{"compound": "orthorhombic scandium gallium nitride (ScGaN₂)", "space_group": "Imma", "method": "PET-OMAD-S (machine-learned potential)", "ΔE relative to the R3̄m configuration [meV per atom]": 27.31}
{"compound": "cubic chromium gold oxide (Cr₂AuO₄)", "space_group": "Fd3̄m", "method": "DFT-r2SCAN", "net spin moment [μB/atom]": 0.7}
{"compound": "Na2BaSnO4", "space_group": "P-6m2", "method": "DFT-PBE", "density of electronic states g(E) within roughly 0.2 eV on either side of the Fermi level [states/eV per atom]": 0.100}
{"compound": "orthorhombic barium scandium tantalum oxide (Ba₂ScTaO₆)", "space_group": "Pmm2", "method": "DFT-PBE", "E_f [eV atom⁻¹]": -3.1}